Simulation summary

At the PBEsol level, tetragonal Hf2CrIr in P4/mmm, tetragonal shows a bulk modulus K of 184 GPa.

According to MACE-MPA-0 (machine-learned potential), trigonal ordered PbSn2S1.5Se1.5 in P-3m1, trigonal has a bulk modulus K of 49 GPa.

According to MACE-MPA-0 (machine-learned potential), rhombohedral Ag4GeSb3Te8 in R-3m, rhombohedral has a bulk modulus K of 45 GPa.

At the optPBE-vdW level, delafossite CuScO2 in R-3m, rhombohedral shows a bulk modulus K of 135 GPa.